According to DFT-r2SCAN, KBaNbO4 [Pna2_1] has an electronic part of the relative permittivity at the r²SCAN level of 3.08.